Simulation summary

compound; symmetry; functional; remark; Y₂AlN₃–Y₂GaN₃ mixing energy (Immm endmembers as reference) [meV per atom]
Y4AlGaN6; C2/m; B3PW91; doubtful: it includes the strain energy of another functional's geometry; -6.779